* AgAl(10-10) in P-3m1, trigonal, 10.3 Å thick layer: DFT-r2SCAN (remark: doubtful) D(E) averaged from about 0.2 eV below to about 0.2 eV above E_F 0.376 states/eV per atom